{"formula": "Sn₄SSe₂Te", "sg": "Pm, no. 6", "xc": "rev-vdW-DF2", "electron effective mass m* [m0]": 0.22}